Calculated properties

Crystal & Symmetry & Theory & Result \\
\hline
PtCoGeSi & Pm & r2SCAN & mean distance between the cobalt site and the 10 closest atoms 2.545 Å \\
ScZr4TiPb4 & P4/m & PBEsol+DMFT & maximum dynamically screened moment of a d shell in the paramagnetic state 0.544 Bohr magnetons; largest instantaneous d-shell magnetic moment 1.740 Bohr magnetons; quasiparticle mass enhancement 1.115 \\